[B2GP-PLYP-D3(BJ)//ωB97X-D3(BJ)] gas-phase dissociative ionization e⁻ + RhCp(thf) → Rh(thf)⁺ + Cp + 2 e⁻, thf: tetrahydrofuran (remark: not checked against measurements): Eth (thermochemical, 0 K) = 9.34 eV
[DFT-HSE06] Ga dangling bond backed by two As atoms and one O atom near the Al2O3 interface with the cation-terminated (001) face of In0.5Ga0.5As, 0.5 Å into the In0.5Ga0.5As from interface 2, the lower cation-terminated (001) face of In0.5Ga0.5As against Al2O3, total charge 0, reaction: Ga-H + H2O → Ga-OH + H2 (remark: one path at one site in one model; an end point may not be fully relaxed; not checked against measurements): E_rel of the initial state (ref. charge-neutral passivated site alone and free H2O) = -0.27 eV
[HSE06-D3(BJ)//r²SCAN+rVV10] α-cristobalite SiO2(101) surface with a single-silanol density of 4.9 nm⁻², reaction O-InMe2* + H2O + H2O → O-InMe(OH)* + CH4 + H2O (co-reactant's ligand exchange; following O-H* + InMe3 → O-InMe2* + CH4; the grafted In is bonded to one O and one OH of the surface), lateral cell area of 1.63 nm² (remark: not checked against measurements): adsorption energy of both molecules together, before reaction, negative if bound = -1.30 eV, net reaction energy including product desorption, from separated reactants to separated products = -0.71 eV, best-site reaction energy including product desorption, from separated reactants to separated products (best of the sites found) = -0.87 eV, E_rxn with the gaseous product still adsorbed, relative to the separated reactants = -1.91 eV, desorption energy E_des of both volatile products = 1.20 eV
[r²SCAN with semicore states] amorphous oxide with a metal composition of In:Ga:Zn = 1:3:2, O atom (bonded to 2 Ga and 1 Zn at 1.81 to 2.07 Å), pristine, quenched model 2 (remark: such values missed their lab check; a learned potential made the glass): ¹⁷O quadrupolar coupling constant C_Q = 4.65 MHz
[ωB97M-V//r²SCAN+rVV10] fluorinated (-111)-oriented slab of monoclinic HfO2 with 18.3 × 10¹⁴ fluorine atoms per cm², reaction Hf(hfac)* + F* + Hhfac(g) → Hf(hfac)2* + HF(g) at a top Hf atom (originally bonded to already come out onto the surface, 6.3 Å from its site, and has 6 F), rebuilt surface structure, A_cell = 1.31 nm² (remark: not checked against measurements; crowded by its periodic images; the surface has many rebuilt forms, and lower ones may exist; the surface is metastable, as it has a lower form): ΔE_uptake of the ligand = -1.08 eV
[rev-vdW-DF2] D022 Al3Ti: d_min(Al-Al) = 2.710 Å, shortest aluminum-titanium distance = 2.710 Å
[r²SCAN+rVV10] Ta2O5 in the amorphous state, reaction Ta-O + H2O → Ta-OH + H-O of one molecule with one Ta-O bond, at one 1.92 Å bond picked for a low product, with the attacked Ta bonded to 6 O, and the leaving O to 2 Ta at an angle of 143° to the bond, at the transition state (remark: a learned potential made the glass; the attacked bond doesn't fully break): Bader atomic charge Q of the attacked tantalum centre = 2.99 e, QTAIM charge of the leaving O atom = -1.26 e, net atomic charge of the molecule's O from Bader analysis = -1.23 e, partial charge (Bader) on the transferred H = 0.62 e
[PBE0-D3(BJ)//ωB97X-D3(BJ)] gas-phase electron-impact dissociative ionization WO2(NH2) + e⁻ → NH2⁺ + WO2 + 2e⁻ (remark: not checked against measurements): Eth (thermochemical, 0 K) = 15.75 eV